## cobalt disilicide (CoSi2) [Fm-3m, no. 225], (111) cleavage with Nb replacing Co atoms at the fracture plane, fluorite-type structure, 2.05 Nb per nm² or 1 per 4 primitive cells of the plane, neutral cell, cut between atomic planes 1.53 Å apart, with Si outermost on both sides
DFT-r2SCAN results
rigid separation energy in the large-separation limit: 3.313 J/m²

## titanium mononitride (TiN) [Fm-3m, no. 225], (100) cleavage with Cl replacing N atoms at the fracture plane, 2.79 Cl per nm² or 1 per 4 primitive cells of the plane, neutral cell, cut between atomic planes 2.12 Å apart, with Ti and N outermost on both sides
DFT-r2SCAN results
unrelaxed separation energy at an opening displacement of 2.2 Å: 2.685 J/m²
rigid separation energy in the large-separation limit: 2.983 J/m²

## MoSi2 [I4/mmm], cleavage through a sheet of In on Si sites in the (001) plane, C11b structure, 2.44 In per nm² or 1 per 4 primitive cells of the plane, neutral cell, cut between atomic planes 1.33 Å apart, with Si outermost on both sides
DFT-r2SCAN results
unrelaxed separation energy at an opening displacement of 0.25 Å: 0.325 J/m²
unrelaxed separation energy at an opening displacement of 0.45 Å: 0.850 J/m²
unrelaxed separation energy at an opening displacement of 0.61 Å: 1.323 J/m²
unrelaxed separation energy at an opening displacement of 0.65 Å: 1.442 J/m²
unrelaxed separation energy at an opening displacement of 0.9 Å: 2.162 J/m²
unrelaxed separation energy at an opening displacement of 1.4 Å: 3.265 J/m²

## silicon dioxide (SiO2) [P3_121, no. 152], decohesion between adjacent (11-20) planes, α-quartz structure, a corrugated cut whose sides interlock by 1.05 Å, with O outermost on both sides
DFT-r2SCAN results
remark: may depend on the slab's thickness
rigid separation energy in the large-separation limit: 7.599 J/m²

## trinickel silicide (Ni3Si) [Pm-3m, no. 221], decohesion between adjacent (111) planes, L12 structure, cut between atomic planes 2.00 Å apart, with Ni and Si outermost on both sides
DFT-r2SCAN results
remark: r2SCAN probably overstates the clean faces' magnetism
unrelaxed separation energy at an opening displacement of 0.15 Å: 0.175 J/m²
unrelaxed separation energy at an opening displacement of 0.3 Å: 0.574 J/m²
unrelaxed separation energy at an opening displacement of 0.45 Å: 1.056 J/m²
unrelaxed separation energy at an opening displacement of 0.6 Å: 1.541 J/m²
unrelaxed separation energy at an opening displacement of 0.8 Å: 2.127 J/m²
unrelaxed separation energy at an opening displacement of 1.05 Å: 2.719 J/m²

## LiTaO3 [R3c], cleavage on the (01-12) plane, LiNbO3-type structure, cut between atomic planes 1.03 Å apart, with Li outermost on one side and O on the other
DFT-r2SCAN results
unrelaxed separation energy at an opening displacement of 0.15 Å: 0.135 J/m²
unrelaxed separation energy at an opening displacement of 0.3 Å: 0.435 J/m²
unrelaxed separation energy at an opening displacement of 0.45 Å: 0.802 J/m²
unrelaxed separation energy at an opening displacement of 0.6 Å: 1.176 J/m²
unrelaxed separation energy at an opening displacement of 0.8 Å: 1.641 J/m²
unrelaxed separation energy at an opening displacement of 1.05 Å: 2.128 J/m²

## ruthenium oxide (RuO2) [P4_2/mnm, no. 136], decohesion between adjacent (101) planes, rutile-type structure, cut between atomic planes 0.99 Å apart, with O outermost on both sides
DFT-r2SCAN results
remark: alternating moments, which are left out, would lower it
unrelaxed separation energy at an opening displacement of 0.15 Å: 0.241 J/m²
unrelaxed separation energy at an opening displacement of 0.3 Å: 0.749 J/m²
unrelaxed separation energy at an opening displacement of 0.37 Å: 1.015 J/m²
unrelaxed separation energy at an opening displacement of 0.45 Å: 1.318 J/m²
unrelaxed separation energy at an opening displacement of 0.6 Å: 1.846 J/m²
unrelaxed separation energy at an opening displacement of 0.8 Å: 2.425 J/m²

## aluminium oxide (Al2O3) [R-3c, no. 167], decohesion between adjacent (10-14) planes, corundum-type structure, a cut that shares one atomic plane's atoms between the two sides, with O outermost on both sides
DFT-r2SCAN results
remark: this cut was chosen for its relaxed work, and a flat one may break fewer bonds
unrelaxed separation energy at an opening displacement of 0.15 Å: 0.240 J/m²
unrelaxed separation energy at an opening displacement of 0.3 Å: 0.784 J/m²
unrelaxed separation energy at an opening displacement of 0.45 Å: 1.453 J/m²
unrelaxed separation energy at an opening displacement of 0.49 Å: 1.638 J/m²
unrelaxed separation energy at an opening displacement of 0.6 Å: 2.144 J/m²
unrelaxed separation energy at an opening displacement of 0.8 Å: 3.009 J/m²